Calculated properties

Yb$_2$Pt in Pnma, orthorhombic was studied in DFT-r2SCAN, where its nearest neighbours (Yb–Pt) equals 2.86 Å. BaMg$_2$AgAu$_4$ in R-3m, rhombohedral was studied in DFT-r2SCAN, where its states at the Fermi level equals 0.31 per eV per atom.